We ran r2SCAN meta-GGA on Co at the (11-22)[1-100] symmetric tilt grain boundary in hcp Ru (substituting for Ru 1.2 Å from the boundary plane, one solute atom per 0.95 nm²) (remark: this method missed its lab check) and found that its segregation energy relative to a substitutional site in bulk Ru (negative = favorable segregation) is -0.16 eV.